{"formula": "Ag2InScO4", "sg": "P-3m1", "xc": "DFT (r2SCAN)", "CBM effective mass [m₀]": 0.39}
{"formula": "ilmenite-type ZnTiO3", "sg": "R-3", "lab value": "band gap = 3.1 eV", "xc": "hybrid DFT (HSE06)", "calculated VBM–CBM gap [eV]": 4.9}
{"formula": "Zr2N2O", "sg": "I4/mmm", "xc": "SevenNet-l3i5 (machine-learned potential)", "V/N [A^3/atom]": 18}
{"formula": "HfZrLiAg", "sg": "P4mm", "xc": "DFT (r2SCAN)", "V/N [A^3/atom]": 20}
{"formula": "AgInSe2", "sg": "R-3m", "case": "-0.75% uniaxial strain along [1-100]", "xc": "PET-OMAD-S (machine-learned potential)", "strain energy Es [meV atom⁻¹]": 0.251, "uniaxial stress σ (positive in tension) [GPa]": -0.487}
{"formula": "TiSiC2", "sg": "R3m", "xc": "PET-OMat-S (machine-learned potential)", "modulus of rigidity (Hill average) [GPa]": 66.55, "Young's modulus (Voigt–Reuss–Hill average) [GPa]": 176.8, "elastic stiffness constant C11 [GPa]": 315.5, "elastic stiffness constant C12 [GPa]": 99.17, "elastic stiffness constant C13 [GPa]": 92.91, "elastic stiffness constant C33 [GPa]": 347.7}
{"formula": "YAu2Ge2", "sg": "I4/mmm", "xc": "hybrid DFT (HSE06)", "remark": "without LO-TO splitting", "highest phonon wavenumber at q = 0 (without LO–TO splitting) [cm⁻¹]": 289}
{"formula": "GeZr3O8", "sg": "I-42m", "case": "on the lattice of HfZr3O8", "xc": "DFT (PBEsol)", "calculated smallest valence-to-conduction band gap at the same k-point [eV]": 4.043}
{"formula": "Ba2Cu2HfSe4S", "sg": "Cm", "xc": "WC", "remark": "doubtful: it includes the strain energy of another functional's geometry", "formation energy referenced to the C2/m phases of Ba2Cu2HfS5 and Ba2Cu2HfSe5 [meV atom⁻¹]": 9.048}
{"formula": "CrAg5", "sg": "Cmmm", "xc": "hybrid DFT (HSE06)", "formation energy per atom [eV atom⁻¹]": 0.1}
{"formula": "KNaAg2C4N4", "sg": "P2/m", "case": "at 6 GPa", "xc": "AM05", "V/N [A^3/atom]": 15}
{"formula": "Al4SiC4", "sg": "P63mc", "case": "+3% uniaxial strain along [1-100]", "xc": "DFT (r2SCAN)", "remark": "without LO-TO splitting", "highest phonon wavenumber at q = 0 (without LO–TO splitting) [cm⁻¹]": 918}
{"formula": "CdAl2SeTe3", "sg": "P1", "xc": "DFT (PBEsol)", "direction-averaged hole mass mh (harmonic mean) [m₀]": 0.322, "modulus of rigidity (Hill average) [GPa]": 17.53, "Young's modulus (Voigt–Reuss–Hill average) [GPa]": 44.31, "ν (Hill average)": 0.264, "longitudinal acoustic velocity (polycrystalline average) [km/s]": 3.321}
{"formula": "LaOs2Si2", "sg": "I4/mmm", "xc": "DFT (r2SCAN)", "electrical resistivity at 300 K [μΩ cm]": 19}
{"formula": "CsRbIn2Cl6", "sg": "Cm", "xc": "PET-OMAD-S+D3(BJ) (machine-learned potential)", "frequency of the lowest Γ-point optical mode (negative values denote imaginary frequencies) [cm⁻¹]": 37.08}
{"formula": "Na6OSe2", "sg": "P-3m1", "xc": "DFT (PBEsol)", "formation energy per atom [eV atom⁻¹]": -1.1}
{"formula": "Te2P2S", "sg": "R-3m", "xc": "PET-OMat-S+D3(BJ) (machine-learned potential)", "remark": "without LO-TO splitting", "highest phonon wavenumber at q = 0 (without LO–TO splitting) [cm⁻¹]": 351}
{"formula": "wurtzite InP", "sg": "P6_3mc", "case": "-0.8% biaxial strain in the (11-20) plane", "xc": "WC", "strain energy Es [meV atom⁻¹]": 1.302, "average in-plane normal stress (+ tensile, − compressive) [GPa]": -1.013}
{"formula": "TiWAl", "sg": "P63/mmc", "xc": "PET-MAD-S 1.6 (machine-learned potential)", "frequency of the lowest Γ-point optical mode (negative values denote imaginary frequencies) [cm⁻¹]": 121.2}
{"formula": "TaRhRu2", "sg": "I-4m2", "xc": "MACE-MPA-0 (machine-learned potential)", "elastic stiffness constant C44 [GPa]": 157.5, "ν (Hill average)": 0.302, "longitudinal acoustic velocity (polycrystalline average) [km/s]": 5.764, "polycrystalline transverse sound velocity [km/s]": 3.067, "Debye temperature derived from elastic moduli [K]": 414.9}
{"formula": "orthorhombic SiS2", "sg": "Ibam", "xc": "HSE06+D3", "frequency of the lowest Γ-point optical mode (negative values denote imaginary frequencies) [cm⁻¹]": 63.45}
{"formula": "Sc2Te", "sg": "P6_3/mmc", "xc": "PET-MAD-S 1.6 (machine-learned potential)", "K0 [GPa]": 57}
{"formula": "HfRuIrAl", "sg": "F-43m", "case": "on the lattice of TiRuIrAl", "xc": "DFT (r2SCAN)", "calculated smallest valence-to-conduction band gap at the same k-point [eV]": 0.383}
{"formula": "Mo4Al3", "sg": "P6/mmm", "xc": "r2SCAN+SOC", "density of states within about 0.2 eV of the Fermi energy [states/eV per atom]": 0.548}